potassium sodium molybdenum oxide KNaMoO4 (P21/m)
functional: r2SCAN
calculated energy band gap: 4.92 eV

Sc3RhGaAl2Si2 (Amm2)
functional: r2SCAN
scandium 3d density of states at the Fermi energy per eV per scandium atom: 0.53
rhodium 4d density of states at the Fermi energy per eV per rhodium atom: 0.27
gallium 4s density of states at the Fermi energy per eV per gallium atom: 0.018
gallium 4p density of states at the Fermi energy per eV per gallium atom: 0.16
aluminum 3p density of states at the Fermi energy per eV per aluminum atom: 0.15
silicon 3p density of states at the Fermi energy per eV per silicon atom: 0.074